At the WC level, a Pt atom occupying a Ni lattice site in NiSc [#123] (under +3% of biaxial strain in the (001) plane, 25% Pt) shows an electronic DOS in a window of about ±0.4 eV centered on the Fermi energy of 0.697 states/eV per atom.
At the PBE+D3(BJ)-ATM+SOC level, a neutral C interstitial in MgY [#187] (24-atom cell, Mg-rich) (remark: doubtful: it includes the strain energy of another functional's geometry) shows a formation energy of -0.65 eV.
At the PBE level, the (010) surface of Sc2GaN3 [Immm] (8.9 Å film) (remark: doubtful: it includes the strain energy of another functional's geometry) shows a specific surface energy of 0.86 J m-2.
At the LDA level, a (110)-oriented surface of Sc$_3$InN$_4$ [#123] (9.1 Å film) shows a CBM depth below vacuum of 3.14 eV.